ZnO, molybdenum on the zinc site (Mo_Zn), charge +2, spin 1, about C3v symmetry, nucleus: Zn with 4 O at 1.93 to 2.05 Å, 3.36 Å from the atom with the most spin, mean of 6 alike
functional: DFT-HSE06
remark: the isotropic part lacks core polarization
isotropic part of the zinc-67 hyperfine coupling: 1.65 MHz
Zn-67 anisotropic HFCC A_dip (A∥ = A_iso + 2A_dip): 0.15 MHz

InGaZnO₄ [P2/m], lithium on the zinc site paired with magnesium on the zinc site (Li_Zn–Mg_Zn), Ga and Zn ordered in rows, charge 0, spin 1/2, about C1 symmetry, nucleus: Zn with 4 O at 1.97 to 2.03 Å, 2.03 Å from the atom with the most spin
functional: PBEsol on HSE06 geometries
remark: the isotropic part lacks core polarization
isotropic part of the zinc-67 hyperfine coupling: -13.6 MHz
Zn-67 anisotropic HFCC A_dip (A∥ = A_iso + 2A_dip): -1.66 MHz